Calculated properties

At the rev-vdW-DF2 level, the band of the twist of NH2 bonded to Hf and Si (mixed with the rock of NH2 bonded to Hf and Si; the lower in wavenumber of 2 such; one mode per cell) at the reacting site before the step N-HfCl2(NH2)* + NH3 → N-HfCl(NH2)2* + HCl (earlier: HfCl4 binds at N-H and loses Cl as HCl, then NH3 replaces the grafted group's Cl with NH2, releasing HCl) on (0001)-oriented β-Si3N4 with 6.0 NH2 and 6.0 NH surface species per nm² (A_cell = 1.5 nm²) (remark: not checked against measurements) shows an infrared intensity (per cell, field normal to the surface) of 0.7 km/mol.